DFT results

- tetragonal CaO$_{6}$SrTi$_{2}$ [I$\bar{4}$2m, tetragonal], (100) slab, 5.4 Å thick: r2SCAN electron affinity 2.21 eV
- trigonal Ga$_{2}$Sc$_{3}$Zn [P$\bar{3}$m1, trigonal]: r2SCAN density of states within about 0.4 eV of the Fermi level 0.525 states/eV per atom
- orthorhombic IrLa$_{4}$Ru [Cmmm, orthorhombic], (100) slab, 4.7 Å thick: r2SCAN surface energy 0.82 J/m2
- tetragonal Ag$_{3}$AlCa$_{2}$Ga$_{4}$ [P$\bar{4}$m2, tetragonal], neutral aluminum-on-calcium antisite defect, 30-atom supercell, elemental reference states: vdW-DF-C09 (remark: doubtful: it includes the strain energy of another functional's geometry) defect formation energy 2.63 eV